PBEsol predicts that a neutral Y vacancy in Y3In4 [R-3] (28-atom cell) has a density of states within about 0.4 eV of the Fermi energy of 0.615 states/eV per atom.

r2SCAN predicts that a film with its surfaces parallel to the (001) planes of Nb2W (thickness of about 10 Å, with substitution of the outermost Nb by Si) has a density of states within about 0.2 eV of the Fermi energy of 0.651 states/eV per atom.

PBEsol gives a film with its surfaces parallel to the (110) planes of BaInTaO5 (slab thickness of about 11 Å, indexed in the ordered cell, Ba atoms nearest the surface replaced with Ca) an EA of 3.7 eV.

r2SCAN gives the (0 1 0) facet of ScPtGaAl [Cmc2_1, #36] (t_film = 9.7 Å) a density of states within about 0.2 eV of the Fermi energy of 0.530 states/eV per atom.

HSE06 gives the (11-20) facet of NbW2AlN4 [P3m1, #156] (t_film = 6.0 Å) (remark: doubtful: it includes the strain energy of another functional's geometry) an E_surf of 1.3 J/m2.

PBEsol predicts that the (1 1 0) facet of BaZn2 [Imma, #74] (t_film = 6.3 Å) has an E_surf of 0.7 J/m2.

HSE06 predicts that a neutral Ag vacancy in TiAg2Al9 [P4/mmm, #123] (supercell of 48 atoms) has a density of states within about 0.4 eV of the Fermi energy of 0.332 states/eV per atom.

rMS-RPBEl gives MgZn3Se3Te [R3m, #160] an orientationally averaged effective hole mass (harmonic average) of 0.289 m_e.

TM gives Se substituting for Ru in Ba2LaRuO6 [R-3] (1 in 4) (remark: not the ground state; doubtful: it includes the strain energy of another functional's geometry) an energy of substitution of 0.9 eV.

r2SCAN predicts that In replacing Ag in SrScAg2 [P4/mmm, #123] (substitution level 1/16) has a density of states within about 0.4 eV of the Fermi energy of 0.744 states/eV per atom.

HISS gives the (1 1 0) facet of Y3Cu4Zn2 [C2/m, #12] (t_film = 15.5 Å) (remark: doubtful: it includes the strain energy of another functional's geometry) an E_surf of 1.2 J/m2.

r2SCAN gives the (010) surface of TiAl5 [C2/m] (17.1 Å film) a mean nearest-neighbour distance of 2.734 Å, a film thickness measured between the outermost atomic centers of 15.26 Å and a shortest interatomic contact of 2.670 Å.

r2SCAN+rVV10 gives the (1 0 0) facet of lutetium scandate [Pnma, #62] (t_film = 8.4 Å) an ionisation energy of 6.1 eV.

r2SCAN predicts that Ni substituting for Mg in MgSiO3 post-perovskite [Cmcm] (1 in 10) has a total magnetic moment per cell of 2 Bohr magnetons and a largest single-site spin moment (m_max) of 1.630 Bohr magnetons.

HSE06 predicts that the (0 0 1) facet of Ni8InSn2 [Immm, #71] (t_film = 5.5 Å) has a density of states within about 0.2 eV of the Fermi energy of 0.411 states/eV per atom.

HSE06 predicts that KNaOsCl6 [P312, #149] (remark: doubtful: the cells may differ in a second way, such as a distortion that only some of them made, so their differences needn't come from the stated change) has a calculated largest energy gap near the Fermi level of 1.280 eV.

vdW-DF2 predicts that Sc5IrNi4 [P4/mmm, #123] (remark: doubtful: it includes the strain energy of another functional's geometry) has a formation energy from the elements of -0.7 eV/atom.

r2SCAN predicts that a neutral Si vacancy in LaAu6Si2 [P4/mmm, #123] (36-atom simulation cell, with respect to the elemental phases) (remark: doubtful) has a formation energy E_f of 1.0 eV.

BLYP predicts that Co substituting for Ge in Cu2GeSe3 [Cm] (1 in 5) has a density of states within about 0.4 eV of the Fermi energy of 0.304 states/eV per atom, a spin polarization near the Fermi level of 6.88 %, a total magnetic moment per cell of 1.939 Bohr magnetons and a largest single-site spin moment (m_max) of 1.666 Bohr magnetons.

vdW-DF2 gives the (1 0 0) facet of Zn4O3S [I-42m, #121] (t_film = 11.9 Å) an EA of 5.0 eV.

r2SCAN gives the (1 1 0) facet of Nb5IrRh4 [P4/mmm, #123] (t_film = 4.0 Å) (remark: doubtful) a density of states within about 0.2 eV of the Fermi energy of 1.065 states/eV per atom.

AM05 predicts that the (001) surface of Ti2NbIn [Cmcm] (7.1 Å film) has a density of states within about 0.2 eV of the Fermi energy of 1.495 states/eV per atom.

RS-DDH predicts that SnPbTi2O6 [I4mm, #107] has an E_onset (α = 10 μm⁻¹) of 3.770 eV, a reflectivity R(λ = 589 nm) of 17.33 %, a refractive index n (λ = 589 nm) of 2.426, an imaginary part of the refractive index at 589 nm of 0.000, a refractive index n (λ = 193 nm) of 2.950 and an imaginary part of the refractive index at 193 nm of 1.211.

HSE06 gives gadolinium disulfide [P2_1/c, #14] a largest single-site spin moment (m_max) of 7.015 Bohr magnetons.